DFT results

With AFQMC, we obtain for Al<sub>4</sub>NAs<sub>2</sub>P (space group No. 82) a cohesive energy of 4.324 eV/atom.